Calculated properties

With HSE06, we obtain for GaB3Sb2As2 (space group Cm) (-1% uniaxial strain along [010]) a computed band gap of 0.2 eV.